First-principles data

Within DFT (r2SCAN), Ca5Pd4 [C2/m] is found to have a Ca 3d projected DOS at the Fermi level (states/eV per Ca atom) of 0.27 and a Pd 4d projected DOS at the Fermi level (states/eV per Pd atom) of 0.10.
Within DFT (r2SCAN), Rh4CaNaGe4 [P4/mmm, no. 123] is found to have a Ca 3d projected DOS at the Fermi level (states/eV per Ca atom) of 0.24, a Rh 4d projected DOS at the Fermi level (states/eV per Rh atom) of 0.32, a Ge 4s projected DOS at the Fermi level (states/eV per Ge atom) of 0.049 and a Ge 4p projected DOS at the Fermi level (states/eV per Ge atom) of 0.27.
Y2MnCo [R3m] was studied in r2SCAN+rVV10, where its Y 4d projected DOS at the Fermi level (states/eV per Y atom) equals 0.37, its Mn 3d projected DOS at the Fermi level (states/eV per Mn atom) equals 0.52 and its Co 3d projected DOS at the Fermi level (states/eV per Co atom) equals 0.38.
Within r2SCAN+rVV10, Au2La2Sb [P4/mbm, no. 127] is found to have a La 5d projected DOS at the Fermi level (states/eV per La atom) of 0.60, a La 4f projected DOS at the Fermi level (states/eV per La atom) of 0.093, an Au 5d projected DOS at the Fermi level (states/eV per Au atom) of 0.032, a Sb 5s projected DOS at the Fermi level (states/eV per Sb atom) of 0.043 and a Sb 5p projected DOS at the Fermi level (states/eV per Sb atom) of 0.17.
Within DFT (r2SCAN), Co2ScB4 [Immm, no. 71] is found to have a Sc 3d projected DOS at the Fermi level (states/eV per Sc atom) of 0.30, a Co 3d projected DOS at the Fermi level (states/eV per Co atom) of 0.83 and a B 2p projected DOS at the Fermi level (states/eV per B atom) of 0.10.
Sc3Th5 [P4/mmm, no. 123] was studied in DFT (r2SCAN), where its Th 6d projected DOS at the Fermi level (states/eV per Th atom) equals 0.94, its Th 5f projected DOS at the Fermi level (states/eV per Th atom) equals 0.35 and its Sc 3d projected DOS at the Fermi level (states/eV per Sc atom) equals 0.96.
Within r2SCAN+rVV10, SrPtTe [P63/mmc] is found to have a Sr 4d projected DOS at the Fermi level (states/eV per Sr atom) of 0.033, a Pt 5d projected DOS at the Fermi level (states/eV per Pt atom) of 0.025, a Te 5s projected DOS at the Fermi level (states/eV per Te atom) of 0.006 and a Te 5p projected DOS at the Fermi level (states/eV per Te atom) of 0.030.
Within r2SCAN+rVV10, PuCu2S3 [P2_1/m, no. 11] is found to have a Cu 3d projected DOS at the Fermi level (states/eV per Cu atom) of 0.059, a Pu 6d projected DOS at the Fermi level (states/eV per Pu atom) of 0.049, a Pu 5f projected DOS at the Fermi level (states/eV per Pu atom) of 1.46 and a S 3p projected DOS at the Fermi level (states/eV per S atom) of 0.060.
Within DFT (r2SCAN), Al7Au2La3 [R-3m, no. 166] is found to have a La 5d projected DOS at the Fermi level (states/eV per La atom) of 0.77, a La 4f projected DOS at the Fermi level (states/eV per La atom) of 0.076, an Au 5d projected DOS at the Fermi level (states/eV per Au atom) of 0.066 and an Al 3p projected DOS at the Fermi level (states/eV per Al atom) of 0.28.
RhK2Br2Cl4 [I4/mmm, no. 139] was studied in r2SCAN+rVV10, where its Rh 4d projected DOS at the Fermi level (states/eV per Rh atom) equals 2.03, its Br 4p projected DOS at the Fermi level (states/eV per Br atom) equals 0.72 and its Cl 3p projected DOS at the Fermi level (states/eV per Cl atom) equals 0.31.
Within DFT (r2SCAN), Ga2IrRhLi4 [P-4m2, no. 115] is found to have a Rh 4d projected DOS at the Fermi level (states/eV per Rh atom) of 0.47, an Ir 5d projected DOS at the Fermi level (states/eV per Ir atom) of 0.42, a Ga 4s projected DOS at the Fermi level (states/eV per Ga atom) of 0.052 and a Ga 4p projected DOS at the Fermi level (states/eV per Ga atom) of 0.45.
Within DFT (r2SCAN), Al3V2Ti4C3 [C2/c, no. 15] is found to have a Ti 3d projected DOS at the Fermi level (states/eV per Ti atom) of 0.65, a V 3d projected DOS at the Fermi level (states/eV per V atom) of 1.02, an Al 3p projected DOS at the Fermi level (states/eV per Al atom) of 0.11 and a C 2p projected DOS at the Fermi level (states/eV per C atom) of 0.032.
Ga6RhSr [P4/mmm, no. 123] was studied in DFT (r2SCAN), where its Sr 4d projected DOS at the Fermi level (states/eV per Sr atom) equals 0.32, its Rh 4d projected DOS at the Fermi level (states/eV per Rh atom) equals 0.36, its Ga 4s projected DOS at the Fermi level (states/eV per Ga atom) equals 0.036 and its Ga 4p projected DOS at the Fermi level (states/eV per Ga atom) equals 0.27.
Mo3SnN [Pm-3m] was studied in DFT (r2SCAN), where its Mo 4d projected DOS at the Fermi level (states/eV per Mo atom) equals 0.82, its Sn 5s projected DOS at the Fermi level (states/eV per Sn atom) equals 0.002, its Sn 5p projected DOS at the Fermi level (states/eV per Sn atom) equals 0.045 and its N 2p projected DOS at the Fermi level (states/eV per N atom) equals 0.027.
La5Sb2As2 [Cmce, no. 64] was studied in r2SCAN+rVV10, where its La 5d projected DOS at the Fermi level (states/eV per La atom) equals 1.34, its La 4f projected DOS at the Fermi level (states/eV per La atom) equals 0.11, its Sb 5s projected DOS at the Fermi level (states/eV per Sb atom) equals 0.008, its Sb 5p projected DOS at the Fermi level (states/eV per Sb atom) equals 0.098, its As 4s projected DOS at the Fermi level (states/eV per As atom) equals 0.010 and its As 4p projected DOS at the Fermi level (states/eV per As atom) equals 0.11.
Within DFT (r2SCAN), Mn9Mo2Zr [Cm, no. 8] is found to have a Zr 4d projected DOS at the Fermi level (states/eV per Zr atom) of 0.61, a Mo 4d projected DOS at the Fermi level (states/eV per Mo atom) of 0.90 and a Mn 3d projected DOS at the Fermi level (states/eV per Mn atom) of 0.50.